monoclinic barium carbide (space group No. 15); DFT (PBE); d_min(Ba–any atom) 2.971 Å